Computed values

compound & space group & method & energy of mixing from Hf3ZrS8 and Ti3ZrS8 in the P2/m structure [meV/atom] \\
\hline
Hf$_2$TiZrS$_8$ (hafnium titanium zirconium sulfide) & P2/m & LDA & 8.773 \\